r2SCAN+U run on Pb2ZnNpO6 (space group P21/c, no. 14) finished: Np spin moment magnitude (with SOC) = 0.96 Bohr magnetons